Computed values

With r²SCAN, we obtain for PtCo₄Fe₃ (space group P4/mmm, #123) a mean Bader basin volume (Fe) of 10.7 Å³, a mean Bader basin volume (Co) of 11.2 Å³ and a mean Bader basin volume (Pt) of 18.1 Å³. With r²SCAN, we obtain for SrIrGa3 (space group I4mm) a mean Bader basin volume (Sr) of 18.3 Å³, a mean Bader basin volume (Ir) of 26.9 Å³ and a mean Bader basin volume (Ga) of 18.8 Å³. With r²SCAN, we obtain for YScMn2Ge2C (space group Cm) a mean Bader basin volume (Y) of 14.8 Å³, a mean Bader basin volume (Sc) of 11.5 Å³, a mean Bader basin volume (Mn) of 13.0 Å³, a mean Bader basin volume (Ge) of 23.4 Å³ and a mean Bader basin volume (C) of 15.1 Å³. Calculations on TcKH₂Br₈ (space group P1̄, #2) with r2SCAN+rVV10 yield a mean Bader basin volume (K) of 22.0 Å³, a mean Bader basin volume (Tc) of 13.7 Å³, a mean Bader basin volume (H) of 4.9 Å³ and a mean Bader basin volume (Br) of 37.8 Å³. Calculations on VPbKO₄ (space group Pnma, #62) with r²SCAN yield a mean Bader basin volume (K) of 18.5 Å³, a mean Bader basin volume (Pb) of 22.3 Å³, a mean Bader basin volume (V) of 7.5 Å³ and a mean Bader basin volume (O) of 16.1 Å³. With r2SCAN+rVV10, we obtain for Nb₂Se₂ICl (space group Imm2, #44) a mean Bader basin volume (Nb) of 14.6 Å³, a mean Bader basin volume (Se) of 27.1 Å³, a mean Bader basin volume (I) of 35.6 Å³ and a mean Bader basin volume (Cl) of 26.1 Å³. Calculations on CuTaO3 (space group C2/m) with r²SCAN yield a mean Bader basin volume (Cu) of 16.1 Å³, a mean Bader basin volume (Ta) of 9.4 Å³ and a mean Bader basin volume (O) of 14.4 Å³. Calculations on SnNb₆Ta (space group Pm3̄, #200) with r²SCAN yield a mean Bader basin volume (Ta) of 19.9 Å³, a mean Bader basin volume (Nb) of 17.5 Å³ and a mean Bader basin volume (Sn) of 23.0 Å³.